Task: estimate the LDA result for trigonal Sr3ZrTi2O9 (P-3m1) (uniaxially strained by -3% along [0001]).
Answer: mean electron mass 0.53 electron masses

Q: What does PBE+D3 give for hexagonal InGaSSe (P-6m2)?
A: The mean electron mass is 0.13 electron masses.

Q: What does r2SCAN+rVV10 give for trigonal CdZn5Se3Te3 (P3m1)?
A: The mean electron mass is 0.12 electron masses.

Task: estimate the PBEsol result for TiSiO4 (F-43m).
Answer: mean electron mass 3.62 electron masses

Q: What does r2SCAN give for monoclinic WMoO6 (C2/m)?
A: The mean electron mass is 0.27 electron masses.

Q: What does PBEsol give for orthorhombic SrPbZr2O6 (Pmm2) (remark: doubtful)?
A: The mean electron mass is 1.29 electron masses.

Q: What does PBE give for rhombohedral zinc tin trioxide (R32)?
A: The mean electron mass is 0.19 electron masses.

Q: What does PBE give for Sr2HfTiO6 (P4/mcc)?
A: The mean electron mass is 0.83 electron masses.

Task: estimate the RPBE result for monoclinic Ga3Al3As5Sb (Cm).
Answer: mean electron mass 0.08 electron masses

Task: estimate the PBEsol result for monoclinic Y2TaNbO8 (C2) ((010)-plane biaxial strain: +2.4%, cell clamped out of plane) (remark: doubtful).
Answer: mean electron mass 3.48 electron masses

Task: estimate the WC result for CdHgZn3S5 (R3m) (-0.8% biaxial strain in the (0001) plane).
Answer: mean electron mass 0.12 electron masses

Task: estimate the rev-vdW-DF2 result for alpha-selenium(I) bromide (under an applied pressure of 8 GPa) (remark: doubtful).
Answer: mean electron mass 0.38 electron masses

Task: estimate the r2SCAN result for InAl3N4 (Cm) (+3% uniaxial strain along [010]).
Answer: mean electron mass 0.25 electron masses

Task: estimate the PBEsol result for monoclinic tantalum(V) oxide (Cm) (shear strain of +2.25% between the [001] and [010] directions).
Answer: mean electron mass 2.45 electron masses

Q: What does PBE give for Ag3PS3 (R3c)?
A: The mean electron mass is 0.48 electron masses.

Q: What does LDA give for rhombohedral Mg2SSe (R-3m) (+2.4% (11-20) biaxial strain) (remark: doubtful)?
A: The mean electron mass is 0.31 electron masses.